RPBE gives Sn at the Σ5 (001) twist grain boundary in bcc Mo (one solute atom per 0.99 nm²) (remark: the same calculation in r2SCAN missed its lab check) a segregation energy at the most stable site, relative to a substitutional site in bulk Mo (negative = favorable segregation) of -0.72 eV.